DFT results

| Compound | Case | Functional | Remark | Result |
|---|---|---|---|---|
| Mo(110)-supported Sb6 cluster | lowest-energy flat-lying configuration | r²SCAN+rVV10 | - | shortest Sb-Sb distance in the cluster 3.13 Å; shortest bond length to surface Mo 2.68 Å; cluster net charge from Bader analysis -1.65 e; ms of the cluster (Hirshfeld, net) 0.0 μ_B; adhesion energy relative to the free cluster frozen in its supported geometry (positive = bound) 22.59 eV |
| amorphous oxide with a metal composition of In:Ga:Zn = 3:2:1 | In atom (bonded to 6 O at 2.08 to 2.46 Å), no defects, quench #1 | r²SCAN with semicore states | such values missed their lab check, which had only other elements; a learned potential made the glass | ¹¹⁵In quadrupole coupling C_Q (eQV_zz/h) 282 MHz |
| reaction of HF2⁻ with GeH(GeH3)2-H (a germanium cluster model) in water that breaks the Ge–H bond | with 6 extra water molecules treated explicitly, 1 mol L⁻¹ etchant, direct pathway involving no adduct | ωB97M-V/SMD//B3LYP-D4 | this method missed its lab check; ωB97M-V's barriers for Ge and SiGe are far above those from measured etch rates | Gibbs free energy of activation ΔG‡ at 25 °C for the greatest climb from the reactants or any previously reached minimum 135.9 kJ mol⁻¹; log10 of the Eyring rate constant per bond (s⁻¹) at 25 °C and 1 M etchant -11.0; Eyring log(k2/M⁻¹ s⁻¹) per bond at 25 °C and infinite dilution -11.0 |
| moncheite (platinum ditelluride) | r2SCAN-optimized geometry | LAK + Boltzmann transport with a constant relaxation time | the same calculation in r2SCAN missed its lab check on Hall coefficients for a constant mean free path; without dispersion, so weakly bound layers or chains may lie too far apart | ordinary low-field Hall coefficient RH for B ∥ a at 295 K (negative for electrons) -7.58 ×10⁻¹⁰ m³/C; weak-field ordinary Hall constant at 295 K for a c-axis field (positive if hole-like) -7.36 ×10⁻¹⁰ m³/C; low-field ordinary Hall constant at 295 K, averaged over field directions (positive if hole-like) -7.51 ×10⁻¹⁰ m³/C |